Computed values

Task: estimate the DFT-HSE06 result for the Nb_Bi defect in tellurobismuthite (Bi2Te3).
Answer: dNN(Nb–Te) at q = +2 2.72 Å, distance of the Nb atom from the lattice site, charge +2 0.11 Å, dNN(Nb–Te) at q = +1 2.81 Å, distance of the Nb atom from the lattice site, charge +1 0.19 Å, dNN(Nb–Te) at q = 0 2.86 Å and distance of the Nb atom from the lattice site, charge 0 0.24 Å

Q: What does DD-RSH-CAM give for the Nb_Sb defect in BiSbTe3 (P2/m, No. 10) (chemically ordered alloy)?
A: The dNN(Nb–Te) at q = +2 is 2.75 Å, the distance of the Nb atom from the lattice site, charge +2 is 0.11 Å, the dNN(Nb–Te) at q = +1 is 2.82 Å, the distance of the Nb atom from the lattice site, charge +1 is 0.14 Å, the dNN(Nb–Te) at q = 0 is 2.85 Å and the distance of the Nb atom from the lattice site, charge 0 is 0.14 Å.

Task: estimate the r²SCAN+rVV10 result for the Nb_Zn defect in TeZn.
Answer: dNN(Nb–Te) at q = +1 2.74 Å, distance of the Nb atom from the lattice site, charge +1 0.10 Å, dNN(Nb–Te) at q = 0 2.75 Å, distance of the Nb atom from the lattice site, charge 0 0.18 Å, dNN(Nb–Te) at q = -1 2.76 Å and distance of the Nb atom from the lattice site, charge -1 0.24 Å